Computed values

Crystal & Symmetry & Method & Formation energy per atom [eV/atom] \\
\hline
Ca₆AlSi₂ & Immm, no. 71 & r2SCAN meta-GGA & -0.37 \\
ZnCoO₃ & P-1, no. 2 & r2SCAN+U & -1.21 \\